With PET-OMat-S (machine-learned potential), we obtain for ordered Ta$_{0.5}$Nb$_{0.5}$Ru [P4/mmm] (biaxially strained by -1.6% in the (001) plane) a volume per atom of 15.9 Å³ per atom.
Calculations on CuAu-ordered In$_{0.5}$Ga$_{0.5}$Sb with PET-OMat-S (machine-learned potential) (remark: without LO-TO splitting) yield a top zone-centre optical mode of 191 cm-1.